Computed values

[HSE06] Ge5P4Pd2Si (P1, #1): E_form = -0.23 eV per atom